{"compound": "α-Ge", "system": "substitutional silicon atom next to a substitutional silicon atom", "method": "HSE06 hybrid DFT", "remark": "shallow levels aren't counted", "only thermodynamically stable charge state [e]": 0}